Calculated properties

Calculations on gaseous GaBr2I⁻ (doublet, anion of: dibromoiodogallium) with ωB97X-D3(BJ) yield a Ga–Br interatomic distance (central atom to ligand) of 2.401 Å, a r(Ga-I) of 2.599 Å, a Br–Ga–Br angle of 107 deg and a θ(Br–Ga–I) of 108 deg.